Calculated properties

Q: What does GGA-PBEsol give for the NiCaGeH (100) surface in P4/nmm (3.9 Å thin film)?
A: The geometric slab thickness excluding atomic radii is 3.010 angstrom and the closest atom–atom distance is 2.226 angstrom.

Q: What does GGA-PBEsol give for Nb substituting for Ti (site 3 of 4) in TiSiC2 in P3m1 (1 in 12)?
A: The unit cell dimension a is 3.204 angstrom, the unit-cell parameter c is 20.93 angstrom, the ⟨dNN⟩ (dopant site, 4-fold coordination) is 2.025 angstrom and the relative change in volume per atom is 0.460 %.